Calculated properties

Task: estimate the r2SCAN meta-GGA result for a random alloy of Cu3Sb0.5As0.5S4 (I-42m).
Answer: formation enthalpy -0.30 eV atom⁻¹